Computed values

compound & symmetry & system & method & remark & result \\
\hline
monoclinic zirconium(IV) oxide & P2$_{1}$/c, no. 14 & titanium-on-zirconium substitution adjacent to a scandium-on-zirconium substitution, charge 0, spin 1/2, about C1 symmetry, nucleus: O with 2 Zr at 2.18 to 2.26 Å and 1 Sc at 2.19 Å, with the most spin & PBEsol on HSE06 geometries & a lower, rearranged state exists & ¹⁷O isotropic hyperfine coupling constant -20.1 MHz; axial component of the ¹⁷O hyperfine tensor, (A∥ − A$_{iso}$)/2 -77.1 MHz; oxygen-17 quadrupole coupling constant (QCC) -8.33 MHz; atomic spin population (Voronoi partitioning) 0.529 electrons \\
rutile germanium(IV) oxide & P4$_{2}$/mnm, no. 136 & aluminum-on-germanium substitution adjacent to an aluminum-on-germanium substitution, charge -1, spin 1/2, about Cs symmetry, nucleus: O with 2 Ge at 1.86 to 1.87 Å and 1 Al at 1.87 Å, 2.65 Å from the atom with the most spin, mean of 2 alike & DFT-HSE06 & - & ¹⁷O isotropic hyperfine coupling constant -3.20 MHz; axial component of the ¹⁷O hyperfine tensor, (A∥ − A$_{iso}$)/2 -4.48 MHz; oxygen-17 quadrupole coupling constant (QCC) 6.35 MHz; η$_{Q}$ 0.72; atomic spin population (Voronoi partitioning) 0.023 electrons; s-orbital spin population in the atom's PAW sphere 0.001 electrons \\
HfO2 & Pca21 & F on O's site next to Y on Hf's site, charge +1, spin 1/2, on the O site with 3 Hf at a mean 2.10 Å, about C1 symmetry, nucleus: O with 3 Hf at 2.09 to 2.17 Å, 2.7 Å from the atom with the most spin & DD-PBE0 on HSE06 geometries & the electron may be partly the host's own & ¹⁷O isotropic hyperfine coupling constant -6.83 MHz; axial component of the ¹⁷O hyperfine tensor, (A∥ − A$_{iso}$)/2 -7.98 MHz; oxygen-17 quadrupole coupling constant (QCC) 0.88 MHz; atomic spin population (Voronoi partitioning) 0.045 electrons \\
HfZrO4 & Pc & Ga on Hf's site next to a vacancy of O, polar orthorhombic phase, Hf and Zr in alternate (001) planes, charge 0, spin 1/2, on the O site with 2 Hf and 1 Zr at a mean 2.11 Å, about C1 symmetry, nucleus: O with 1 Hf at 2.03 Å and 2 Zr at 2.04 to 2.13 Å, 2.75 Å from the atom with the most spin & DD-PBE0 on HSE06 geometries & this charge is never the stable one & ¹⁷O isotropic hyperfine coupling constant -22.8 MHz; axial component of the ¹⁷O hyperfine tensor, (A∥ − A$_{iso}$)/2 -3.40 MHz; oxygen-17 quadrupole coupling constant (QCC) -1.04 MHz; atomic spin population (Voronoi partitioning) 0.042 electrons \\
zircon-type hafnium(IV) silicate & - & phosphorus-on-silicon substitution adjacent to a nitrogen-on-oxygen substitution, charge +1, spin 1/2, about Cs symmetry, nucleus: O with 1 P at 1.54 Å and 2 Hf at 2.18 to 2.42 Å, 2.42 Å from the atom with the most spin & DFT-HSE06 & - & ¹⁷O isotropic hyperfine coupling constant 0.40 MHz; axial component of the ¹⁷O hyperfine tensor, (A∥ − A$_{iso}$)/2 -3.57 MHz; oxygen-17 quadrupole coupling constant (QCC) -5.40 MHz; η$_{Q}$ 0.14; atomic spin population (Voronoi partitioning) 0.018 electrons; l = 1 component of the spin population in the atom's PAW sphere 0.017 electrons \\
sapphire (aluminum(III) oxide) & - & magnesium-on-aluminum substitution adjacent to a carbon-on-aluminum substitution, charge +1, spin 1/2, about C1 symmetry, nucleus: O with 4 Al at 1.87 to 2.02 Å, 2.49 Å from the atom with the most spin & PBEsol on HSE06 geometries & - & ¹⁷O isotropic hyperfine coupling constant -12.5 MHz; axial component of the ¹⁷O hyperfine tensor, (A∥ − A$_{iso}$)/2 -24.2 MHz; oxygen-17 quadrupole coupling constant (QCC) 0.82 MHz; atomic spin population (Voronoi partitioning) 0.148 electrons \\
magnesium monoxide & - & sodium-on-magnesium substitution adjacent to a lithium-on-magnesium substitution, charge -1, spin 1/2, about Cs symmetry, nucleus: O with 4 Mg at 2.03 to 2.16 Å and 1 Na at 2.26 Å, with the most spin & DFT-HSE06 & HSE06, which gave the structure, may spread the hole too far & ¹⁷O isotropic hyperfine coupling constant -35.9 MHz; axial component of the ¹⁷O hyperfine tensor, (A∥ − A$_{iso}$)/2 -108 MHz; oxygen-17 quadrupole coupling constant (QCC) -14.0 MHz; η$_{Q}$ 0.08; atomic spin population (Voronoi partitioning) 0.711 electrons; s-orbital spin population in the atom's PAW sphere 0.010 electrons \\
indium gallium zinc oxide & P2/m, no. 10 & zinc antisite on the gallium site adjacent to a hafnium-on-indium substitution, Ga and Zn ordered in rows, charge +1, spin 1/2, on the In site with 6 O at a mean 2.19 Å, about Cs symmetry, nucleus: O with 1 Ga at 1.94 Å and 2 Zn at 2.05 Å, with the most spin & DD-PBE0 on HSE06 geometries & - & ¹⁷O isotropic hyperfine coupling constant -54.5 MHz; axial component of the ¹⁷O hyperfine tensor, (A∥ − A$_{iso}$)/2 -125 MHz; oxygen-17 quadrupole coupling constant (QCC) -12.8 MHz; atomic spin population (Voronoi partitioning) 0.824 electrons \\
ZrSiO4 & I41/amd & N on O's site next to Y on Zr's site, charge 0, spin 1, about Cs symmetry, nucleus: O with 1 Si at 1.63 Å and 2 Zr at 2.15 to 2.30 Å, 2.6 Å from the atom with the most spin, mean of 2 alike & PBEsol on HSE06 geometries & - & ¹⁷O isotropic hyperfine coupling constant -7.04 MHz; axial component of the ¹⁷O hyperfine tensor, (A∥ − A$_{iso}$)/2 -7.24 MHz; oxygen-17 quadrupole coupling constant (QCC) -2.06 MHz; atomic spin population (Voronoi partitioning) 0.086 electrons \\
monoclinic gallium sesquioxide & - & missing oxygen atom adjacent to a lithium-on-gallium substitution, charge -1, spin 1/2, on the O site with 3 Ga at a mean 1.91 Å and the Ga site with 6 O at a mean 2.00 Å, about C1 symmetry, nucleus: O with 3 Ga at 1.85 to 1.94 Å, 1.85 Å from the atom with the most spin & r2SCAN on HSE06 geometries & this charge is never the stable one; in a test radical the isotropic part was over 25% off the all-electron value & ¹⁷O isotropic hyperfine coupling constant -46.5 MHz; axial component of the ¹⁷O hyperfine tensor, (A∥ − A$_{iso}$)/2 -10.3 MHz \\
alpha-quartz SiO2 & P3221 & Zr on Si's site next to interstitial Li, charge 0, spin 1/2, about C2 symmetry, nucleus: O with 1 Si at 1.58 Å, 1 Li at 1.82 Å and 1 Zr at 2.08 Å, 2.08 Å from the atom with the most spin, mean of 2 alike & PBEsol on HSE06 geometries & - & ¹⁷O isotropic hyperfine coupling constant -12.1 MHz; axial component of the ¹⁷O hyperfine tensor, (A∥ − A$_{iso}$)/2 -4.09 MHz; oxygen-17 quadrupole coupling constant (QCC) -2.71 MHz; atomic spin population (Voronoi partitioning) 0.060 electrons \\
bixbyite In2O3 & Ia-3 & Os on In's site, charge +1, spin 1, on the In site with 6 O at a mean 2.18 Å, about Ci symmetry, nucleus: O with 1 Os at 1.99 Å and 3 In at 2.22 to 2.29 Å, 1.99 Å from the atom with the most spin, mean of 2 alike & PBEsol on HSE06 geometries & - & ¹⁷O isotropic hyperfine coupling constant 0.44 MHz; axial component of the ¹⁷O hyperfine tensor, (A∥ − A$_{iso}$)/2 4.54 MHz; oxygen-17 quadrupole coupling constant (QCC) -2.52 MHz; atomic spin population (Voronoi partitioning) 0.125 electrons \\